Computed values

r²SCAN gives Ag3P11 (Cm) a net magnetization of 0.00 Bohr magnetons per atom.
r2SCAN+rVV10 gives Ba3AsP2 (P-62m) a net magnetization of 0.00 Bohr magnetons per atom.
r2SCAN+rVV10 predicts that InPd5As (P4/mmm) has a net magnetization of 0.00 Bohr magnetons per atom.
r²SCAN gives Ga2CuAsS2 (I-4m2) a net magnetization of 0.00 Bohr magnetons per atom.